DFT results

We ran r2SCAN+SOC on MgZr2Ir3 [P4/mmm, no. 123] and found that its volume is 17 Å³/atom.
When a Cu substitutional on Ag in AgGa2Se4 [P-42m, no. 111] (1 of 4 replaced) is calculated with HSE, the density of states within about 0.4 eV of the Fermi level is 0.380 states/eV per atom.
When a Li substitutional on Pd (site 1 of 2) in α-NbPd3 (16.7% Li-doped) is calculated with r²SCAN, the lattice constant a is 3.939 Å, the lattice constant c is 7.764 Å, the mean distance from the doped site to its 12 nearest neighbours is 2.762 Å and the change in volume per atom is -1.369 %.
We ran HISS on RbSnInCl6 [P312, no. 149] and found that its calculated band gap is 4.2 eV.